First-principles data

rMS-RPBEl predicts that AuBiAs in P3m1 has a density of states within about 0.2 eV of the Fermi level of 0.461 states/eV per atom and a mean Fermi velocity of 8.874 10⁵ m/s.

DFT-LDA gives CuInNi₂ in P4/mmm (on the lattice of Pd2CuIn) a density of states within about 0.2 eV of the Fermi level of 0.431 states/eV per atom, a mean Fermi velocity of 3.717 10⁵ m/s and a largest spin moment on one atom of 0.000 μB.

DFT (PBEsol) predicts that AuNi₄Sn₃ in P4/mmm (on the lattice of Ni4AuGa3) has a density of states within about 0.2 eV of the Fermi level of 0.371 states/eV per atom.

rVV10 gives BCaIr in P6̄m2 a density of states within about 0.2 eV of the Fermi level of 0.365 states/eV per atom and a mean Fermi velocity of 5.399 10⁵ m/s.